First-principles data

Formula	Space group	Theory	Remark	Result	experiment
TiAl3-type TaPt3	-	DFT (PBEsol)	-	elastic stiffness coefficient c13 233.4 GPa; elastic stiffness coefficient c33 418.6 GPa; elastic stiffness coefficient c44 157.0 GPa; Poisson's ratio from the Hill-averaged bulk and shear moduli 0.314; v_L (polycrystal) 4.727 km/s; polycrystalline shear wave velocity 2.463 km/s	-
Mn3Pd2	#123	DFT (r2SCAN)	not the ground state; doubtful: it relaxed to a cell whose proportions differ from the given one's by over 8%	elastic stiffness coefficient c13 101.1 GPa; elastic stiffness coefficient c33 166.9 GPa; elastic stiffness coefficient c44 78.54 GPa; largest on-site spin moment 4.236 μB; Poisson's ratio from the Hill-averaged bulk and shear moduli 0.345; v_L (polycrystal) 4.692 km/s	-
HfSn2S4Se2	P-3m1	optB88-vdW	-	elastic stiffness coefficient c13 13.01 GPa; elastic stiffness coefficient c33 33.13 GPa; elastic stiffness coefficient c44 9.42 GPa; Poisson's ratio from the Hill-averaged bulk and shear moduli 0.245	-
Ti3CuZn2	#99	DFT (PBEsol)	-	elastic stiffness coefficient c13 117.4 GPa; elastic stiffness coefficient c33 156.6 GPa; elastic stiffness coefficient c44 99.57 GPa; largest on-site spin moment 0.300 μB; intraband plasma frequency ω_p (isotropic average) 4.179 eV; free-carrier plasma energy in the ab plane 4.551 eV	-
AgGaGeSe4	#82	DFT (PBEsol)	-	elastic stiffness coefficient c13 30.94 GPa; elastic stiffness coefficient c33 55.99 GPa; elastic stiffness coefficient c44 28.35 GPa; Poisson's ratio from the Hill-averaged bulk and shear moduli 0.268; v_L (polycrystal) 3.371 km/s; polycrystalline shear wave velocity 1.898 km/s	-
YNiGa	P-6m2	DFT (PBEsol)	-	elastic stiffness coefficient c13 73.62 GPa; elastic stiffness coefficient c33 101.2 GPa; elastic stiffness coefficient c44 44.17 GPa; Poisson's ratio from the Hill-averaged bulk and shear moduli 0.357; v_L (polycrystal) 4.568 km/s; polycrystalline shear wave velocity 2.152 km/s	-
Co4Al3Si	#123	DFT (r2SCAN)	-	elastic stiffness coefficient c13 145.7 GPa; elastic stiffness coefficient c33 297.3 GPa; elastic stiffness coefficient c44 153.3 GPa; largest on-site spin moment 0.725 μB; Poisson's ratio from the Hill-averaged bulk and shear moduli 0.249; v_L (polycrystal) 7.489 km/s	-
InSbO3	R3m	DFT (PBEsol)	-	elastic stiffness coefficient c13 39.41 GPa; elastic stiffness coefficient c33 93.12 GPa; elastic stiffness coefficient c44 16.36 GPa; Poisson's ratio from the Hill-averaged bulk and shear moduli 0.359; v_L (polycrystal) 4.311 km/s; polycrystalline shear wave velocity 2.021 km/s	-
ScAlO3	#161	DFT (PBEsol)	-	elastic stiffness coefficient c13 99.26 GPa; elastic stiffness coefficient c33 254.4 GPa; elastic stiffness coefficient c44 103.8 GPa; Poisson's ratio from the Hill-averaged bulk and shear moduli 0.270; v_L (polycrystal) 8.948 km/s; polycrystalline shear wave velocity 5.026 km/s	ScAlO3 (perovskite, Pnma): longitudinal speed of sound = 10.08 km/s (isotropic aggregate), transverse speed of sound = 5.72 km/s (isotropic aggregate)
GdCuMnGe2	#119	DFT (r2SCAN)	-	elastic stiffness coefficient c13 70.22 GPa; elastic stiffness coefficient c33 159.8 GPa; elastic stiffness coefficient c44 63.48 GPa; largest on-site spin moment 7.183 μB; Poisson's ratio from the Hill-averaged bulk and shear moduli 0.255; v_L (polycrystal) 4.681 km/s	-
ZrNi3Si2	#191	DFT (PBEsol)	-	elastic stiffness coefficient c13 130.4 GPa; elastic stiffness coefficient c33 406.3 GPa; elastic stiffness coefficient c44 98.42 GPa; largest on-site spin moment 0.165 μB; Poisson's ratio from the Hill-averaged bulk and shear moduli 0.285; v_L (polycrystal) 6.826 km/s	-
In2BiSe	#166	DFT (PBEsol)	-	elastic stiffness coefficient c13 45.44 GPa; elastic stiffness coefficient c33 69.26 GPa; elastic stiffness coefficient c44 27.52 GPa; Poisson's ratio from the Hill-averaged bulk and shear moduli 0.359; v_L (polycrystal) 3.084 km/s; polycrystalline shear wave velocity 1.447 km/s	-
Sr2CaO3	#164	DFT (r2SCAN)	-	elastic stiffness coefficient c13 59.45 GPa; elastic stiffness coefficient c33 185.3 GPa; elastic stiffness coefficient c44 69.55 GPa; Poisson's ratio from the Hill-averaged bulk and shear moduli 0.234; v_L (polycrystal) 6.425 km/s; polycrystalline shear wave velocity 3.788 km/s	-
ScRhPtSn	#119	DFT (PBEsol)	-	elastic stiffness coefficient c13 147.8 GPa; elastic stiffness coefficient c33 250.7 GPa; elastic stiffness coefficient c44 71.43 GPa; intraband plasma frequency ω_p (isotropic average) 2.648 eV; free-carrier plasma energy in the ab plane 2.022 eV; Drude plasma energy ħω_p along the c axis 3.587 eV	-
Al2CS	#115	DFT (PBEsol)	-	elastic stiffness coefficient c13 82.50 GPa; elastic stiffness coefficient c33 188.4 GPa; elastic stiffness coefficient c44 82.38 GPa; Poisson's ratio from the Hill-averaged bulk and shear moduli 0.263; v_L (polycrystal) 8.779 km/s; polycrystalline shear wave velocity 4.979 km/s	-
ordered Ba0.8Ca0.2Te	#166	optB88-vdW	-	elastic stiffness coefficient c13 25.47 GPa; elastic stiffness coefficient c33 54.07 GPa; elastic stiffness coefficient c44 28.91 GPa; Poisson's ratio from the Hill-averaged bulk and shear moduli 0.254; v_L (polycrystal) 3.531 km/s; polycrystalline shear wave velocity 2.028 km/s	-
KLaSeTe	#160	DFT (PBEsol)	-	elastic stiffness coefficient c13 19.04 GPa; elastic stiffness coefficient c33 42.40 GPa; elastic stiffness coefficient c44 18.63 GPa; Poisson's ratio from the Hill-averaged bulk and shear moduli 0.255; v_L (polycrystal) 3.411 km/s; polycrystalline shear wave velocity 1.956 km/s	-
LiBa2AgAs2	#187	DFT (PBEsol)	-	elastic stiffness coefficient c13 26.24 GPa; elastic stiffness coefficient c33 63.85 GPa; elastic stiffness coefficient c44 30.22 GPa; Poisson's ratio from the Hill-averaged bulk and shear moduli 0.224; v_L (polycrystal) 3.956 km/s; polycrystalline shear wave velocity 2.360 km/s	-
BaSrCu	#107	hybrid DFT (HSE06)	-	elastic stiffness coefficient c13 6.59 GPa; elastic stiffness coefficient c33 31.71 GPa; elastic stiffness coefficient c44 7.91 GPa; Poisson's ratio from the Hill-averaged bulk and shear moduli 0.255; v_L (polycrystal) 2.620 km/s; polycrystalline shear wave velocity 1.503 km/s	-
CdZr2N	#160	DFT (PBEsol)	-	elastic stiffness coefficient c13 81.51 GPa; elastic stiffness coefficient c33 209.9 GPa; elastic stiffness coefficient c44 55.98 GPa; intraband plasma frequency ω_p (isotropic average) 3.794 eV; free-carrier plasma energy in the ab plane 4.054 eV; Drude plasma energy ħω_p along the c axis 3.209 eV	-
Hg2Zn3S4Se	#160	DFT (PBEsol)	-	elastic stiffness coefficient c13 45.80 GPa; elastic stiffness coefficient c33 127.0 GPa; elastic stiffness coefficient c44 20.24 GPa; Poisson's ratio from the Hill-averaged bulk and shear moduli 0.342; v_L (polycrystal) 4.024 km/s; polycrystalline shear wave velocity 1.974 km/s	-
TiPtCu	P-6m2	hybrid DFT (HSE06)	-	elastic stiffness coefficient c13 88.86 GPa; elastic stiffness coefficient c33 365.9 GPa; elastic stiffness coefficient c44 9.83 GPa; Poisson's ratio from the Hill-averaged bulk and shear moduli 0.423; v_L (polycrystal) 4.414 km/s; polycrystalline shear wave velocity 1.615 km/s	-
NaInSnF6	#149	hybrid DFT (HSE06)	-	elastic stiffness coefficient c13 13.69 GPa; elastic stiffness coefficient c33 21.97 GPa; elastic stiffness coefficient c44 7.09 GPa; Poisson's ratio from the Hill-averaged bulk and shear moduli 0.341; v_L (polycrystal) 2.915 km/s; polycrystalline shear wave velocity 1.433 km/s	-
Hf3VC2Si2	#156	DFT (PBEsol)	-	elastic stiffness coefficient c13 128.1 GPa; elastic stiffness coefficient c33 317.8 GPa; elastic stiffness coefficient c44 154.7 GPa; largest on-site spin moment 0.281 μB; Poisson's ratio from the Hill-averaged bulk and shear moduli 0.239; v_L (polycrystal) 5.818 km/s	-
ScZr2Al	#123	BEEF-vdW	-	elastic stiffness coefficient c13 68.55 GPa; elastic stiffness coefficient c33 115.2 GPa; elastic stiffness coefficient c44 56.36 GPa; Poisson's ratio from the Hill-averaged bulk and shear moduli 0.308; v_L (polycrystal) 5.252 km/s; polycrystalline shear wave velocity 2.767 km/s	-
K3ClI2	#164	DFT (PBEsol)	-	elastic stiffness coefficient c13 10.90 GPa; elastic stiffness coefficient c33 19.67 GPa; elastic stiffness coefficient c44 11.08 GPa; Poisson's ratio from the Hill-averaged bulk and shear moduli 0.280; v_L (polycrystal) 2.825 km/s; polycrystalline shear wave velocity 1.561 km/s	-
Sc4GaN5	R-3m	hybrid DFT (HSE06)	-	elastic stiffness coefficient c13 95.48 GPa; elastic stiffness coefficient c33 465.0 GPa; elastic stiffness coefficient c44 122.2 GPa; Poisson's ratio from the Hill-averaged bulk and shear moduli 0.239; v_L (polycrystal) 9.147 km/s; polycrystalline shear wave velocity 5.354 km/s	-
InSb2O4Br	P4/mmm	DFT-LDA	-	elastic stiffness coefficient c13 45.01 GPa; elastic stiffness coefficient c33 98.69 GPa; elastic stiffness coefficient c44 33.32 GPa; Poisson's ratio from the Hill-averaged bulk and shear moduli 0.281; v_L (polycrystal) 4.757 km/s; polycrystalline shear wave velocity 2.624 km/s	-
RbLiCdSe2	#119	DFT (PBEsol)	-	elastic stiffness coefficient c13 12.73 GPa; elastic stiffness coefficient c33 38.20 GPa; elastic stiffness coefficient c44 8.63 GPa; Poisson's ratio from the Hill-averaged bulk and shear moduli 0.271; v_L (polycrystal) 3.016 km/s; polycrystalline shear wave velocity 1.691 km/s	-
CaMg2PAs	#156	hybrid DFT (HSE06)	-	elastic stiffness coefficient c13 27.91 GPa; elastic stiffness coefficient c33 99.43 GPa; elastic stiffness coefficient c44 45.28 GPa; Poisson's ratio from the Hill-averaged bulk and shear moduli 0.207; v_L (polycrystal) 6.281 km/s; polycrystalline shear wave velocity 3.818 km/s	-
RbAsTe2	#160	DFT (PBEsol)	-	elastic stiffness coefficient c13 20.65 GPa; elastic stiffness coefficient c33 57.51 GPa; elastic stiffness coefficient c44 18.53 GPa; Poisson's ratio from the Hill-averaged bulk and shear moduli 0.268; v_L (polycrystal) 3.251 km/s; polycrystalline shear wave velocity 1.831 km/s	-
YPdGa2	#166	DFT (PBEsol)	-	elastic stiffness coefficient c13 60.26 GPa; elastic stiffness coefficient c33 109.5 GPa; elastic stiffness coefficient c44 51.83 GPa; intraband plasma frequency ω_p (isotropic average) 4.797 eV; free-carrier plasma energy in the ab plane 5.426 eV; Drude plasma energy ħω_p along the c axis 3.186 eV	-